Crystal	Symmetry	System	Method	Remark	Result
reaction MoO(PhMe)* → MoO* + PhMe* on Mo(110)	-	-	optB88-vdW//rev-vdW-DF2	this method puts whole depositions too far uphill	reaction energy with each species adsorbed separately 0.24 eV
a-In–Ga–Zn–O with cation ratio In:Ga:Zn = 4:1:1	-	In atom (bonded to 6 O; 2.93 Å from the defect) at interstitial H (charge +1; as a hydroxyl; nearest metals Zn at 2.3 Å, In at 2.6 Å, Ga at 2.7 Å, In at 2.7 Å and In at 2.9 Å)	r2SCAN meta-GGA	not checked against measurements; a learned potential made the glass; includes a lasting rearrangement of the glass; without the cell's charged background, about 0.2 eV higher per unit of positive charge; with the core hole its sign may differ	initial-state ΔBE(In 1s) vs. the In mean in the defect-free film 0.10 eV; initial-state In 1s core-level binding energy shift relative to the same atom in the defect-free structure 0.06 eV
one Pt atom on free-standing graphene with a six-atom hole (one ring) whose 6 rim atoms are replaced by O	-	-	r2SCAN+rVV10	this method missed its lab check	E$_{sheet}$ + E$_{free}$ atom − E$_{sheet}$+atom at the most stable site 2.59 eV; E$_{TS}$ (through-sheet penetration, free atom = 0) -0.55 eV; E$_{f}$ at the lowest-energy site (μ_Pt = bulk Pt) 3.52 eV; energy of the penetration transition state referenced to bulk Pt 5.56 eV; energy change from an adatom on the pristine sheet to the most stable site -0.84 eV; energy relative to an adatom on the pristine sheet at the transition state for passing through 1.20 eV
elementary step SiHCH3* → SiCH3* + H* at the Co/Si-terminated (100) surface of CoSi	-	-	harmonic transition-state theory on r2SCAN+rVV10//rev-vdW-DF2	the same calculation in rev-vdW-DF2 missed its lab check on barriers; the slab's lower magnetic state isn't used	log10 of the rate constant of the forward reaction in s⁻¹ at 200 °C 9.5; log10 of the rate constant of the forward reaction in s⁻¹ at 300 °C 10.2; log10 of the rate constant of the forward reaction in s⁻¹ at 400 °C 10.8
α-alumina	R-3c, no. 167	Ir in an interstitial position (Ir$_{\mathrm{i}}$), total magnetic moment 0 μB for q = -1 and 1 μB for q = -2	r2SCAN meta-GGA	the same atoms are lower as another defect; one vibration describes it poorly; from an extrapolated curve; such values missed their lab check	electron–phonon coupling strength (Huang–Rhys factor) in charge state -2, from the geometry of charge state -1 71
cubic zinc-blende Al$_{0.67}$Sc$_{0.33}$N with 2.08% of the cations substituted by Y	-	zero stress, one Al$_{31}$Sc$_{16}$YN$_{48}$ special quasirandom structure (SQS)	DFT-LDA	not checked against measurements	energy relative to the wurtzite phase 112.8 meV per formula unit
bare W(110) surface	-	reaction [C5H14NSi]* + HfCp2Me2 → Me* + [C5H14NSi]Hf(C5H5)2Me* (HfCp2Me2 = bis(cyclopentadienyl)dimethylhafnium) at a full inhibitor layer of (dimethylamino)trimethylsilane (bound by SiMe3(NMe2) → SiC5H14N* + ½ H2; 2.0 per nm²), at a gas pressure of 10 Pa, in a 1.48 nm² simulation cell	transition-state theory on rev-vdW-DF2//r2SCAN+rVV10	not checked against measurements; from a constrained structure, not a true saddle; other bonds change too; with estimated vibrations	log10 of the rate constant of the reverse reaction in s⁻¹ at 250 °C -0.6
zinc-blende indium phosphide	F-43m, no. 216	Cr dopant on an In site (Cr$_{\mathrm{In}}$), μ$_{i}$ = μ$_{i}$(pure element) for every species	HSE06 hybrid DFT	a hybrid suits this metal reservoir poorly; not checked against measurements	formation energy for E$_{F}$ in the middle of the band gap 1.12 eV; most stable charge state with the Fermi level at midgap 0.00 e; formation energy in the +1 charge state with the Fermi level at the valence band maximum 0.90 eV; formation energy in the 0 charge state with the Fermi level at the valence band maximum 1.12 eV; formation energy in the -1 charge state with the Fermi level at the valence band maximum 1.92 eV
B1 magnesium oxide	-	Zn in an interstitial position (Zn$_{\mathrm{i}}$), charge +2, defect conc. 1E20 cm-3, w/o free-carrier scattering	HSE06 (partly with r2SCAN force constants) + T-matrix and Boltzmann transport	the same calculation in r2SCAN missed its lab check on dopants that give free carriers; the defect's scattering is probably a little low	lattice thermal conductivity at 300 K with a boundary scattering length of 20 nm 13.8 W/mK; lattice thermal conductivity at 300 K with a boundary scattering length of 100 nm 19.7 W/mK; lattice thermal conductivity at 300 K with a boundary scattering length of 1000 nm 24.7 W/mK
La-doped, O-deficient tetragonal Hf$_{0.75}$Zr$_{0.25}$O$_{2}$ (P42/nmc) with La on 6.25% of cation sites and compensating vacancies on 1.56% of O sites	-	zero stress, one Hf$_{23}$Zr$_{7}$La$_{2}$O$_{63}$ special quasirandom structure (SQS)	r2SCAN+rVV10	the tetragonal cell is distorted, and is tetragonal only on average; the atoms moved further after the cell was relaxed, which leaves some stress	effective coordination number of lanthanum 7.8; average bond length of La 2.440 Å; effective coordination number of hafnium 6.6; average bond length of Hf 2.132 Å; effective coordination number of zirconium 6.9; average bond length of Zr 2.157 Å
cobalt aluminide	Pm-3m, no. 221	freestanding (110) thin film (t = 1.2 nm), 6 atomic layers thick, top surface covered by an ordered fluorine overlayer at 8.9 atoms nm⁻², T = 300 K, current ∥ [001]	DFT (PBEsol)	not checked against measurements	Sharvin conductance per width G$_{Sh}$/W at a Fermi-level offset of -0.2 eV 12.1 G₀/nm; Sharvin conductance per width G$_{Sh}$/W at a Fermi-level offset of -0.1 eV 10.9 G₀/nm; Sharvin conductance per width G$_{Sh}$/W at a Fermi-level offset of +0.1 eV 7.81 G₀/nm; Sharvin conductance per width G$_{Sh}$/W at a Fermi-level offset of +0.2 eV 7.08 G₀/nm
Co-doped, O-deficient tetragonal ZrO$_{2}$ (P42/nmc) with Co on 6.25% of cation sites and compensating vacancies on 3.12% of O sites	-	zero stress, one Zr$_{30}$Co$_{2}$O$_{62}$ special quasirandom structure (SQS)	DFT-LDA	the same calculation in r2SCAN+rVV10 missed its lab check	mean static relative permittivity at constant strain 37.5; smallest principal value of ε$_{r}$^S (static) 22.1; intermediate principal value of the clamped static dielectric tensor 43.6; highest principal static relative permittivity at constant strain 46.8
gaseous CoCp	-	name: (cyclopentadienyl)cobalt	B2GP-PLYP-D3(BJ)//ωB97X-D3(BJ)	-	IE_v 7.03 eV
CH2NCH2 adsorbed on Si-terminated PtSi(011) (axes b < a < c)	-	-	r2SCAN+rVV10//rev-vdW-DF2	the same calculation in rev-vdW-DF2 missed its lab check	formation energy E$_{f}$ with respect to gaseous CH$_{4}$, NH$_{3}$ and H$_{2}$ 2.32 eV
amorphous InGaZnO4 of low density (5.53 g/cm³)	-	Ga atom (bonded to 4 O; 3.67 Å from the defect) at an O vacancy holding one H (charge +1; as H on metal; the missing O was bonded to 3 In and 1 Zn; nearest metals In at 1.8 Å, In at 2.5 Å, In at 2.8 Å, In at 2.9 Å and Zn at 3.0 Å)	r2SCAN meta-GGA	not checked against measurements; a learned potential made the glass; without the cell's charged background, about 0.2 eV higher per unit of positive charge; with the core hole its sign may differ	initial-state ΔBE(Ga 1s) vs. the Ga mean in the defect-free film 0.13 eV; initial-state Ga 1s core-level binding energy shift relative to the same atom in the defect-free structure -0.12 eV
the reaction AlCl2I* → AlCl2* + I* on Al/Sc-terminated Al3Sc(111)	-	-	harmonic transition-state theory on r2SCAN+rVV10//rev-vdW-DF2	the same calculation in rev-vdW-DF2 missed its lab check on barriers	log10 of the rate constant of the forward reaction in s⁻¹ at 200 °C 11.5; log10 of the rate constant of the forward reaction in s⁻¹ at 300 °C 11.7; log10 of the rate constant of the forward reaction in s⁻¹ at 400 °C 11.8; log10 of the site-normalized backward rate constant in s⁻¹ at unit coverages, 300 °C 10.0; log10 of the reactive sticking coefficient at 300 °C 0.0